Calculated properties

Formula; Space group; System; Method; Remark; Result
Hf4MnFe3; P4/mmm; (110) surface, 11.0 Å film; LDA; -; magnetic moment 0.3 μB/atom
BaInCrF6; P3m1; neutral Cr vacancy, 54-atom cell; r2SCAN; -; "net spin moment of the cell 18 μB; largest spin moment on one atom 2.589 μB"
orthorhombic V2MoB4; No. 71; gallium on the boron site (Ga_B) (9-fold site), 1 in 20; PBEsol; doubtful: it relaxed to a cell whose proportions differ from the given one's by over 8%; substitution energy 3.2 eV
tetragonal ordered HgSn0.5Ge0.5P2; No. 82; -; PBEsol; -; volume 24 Å³/atom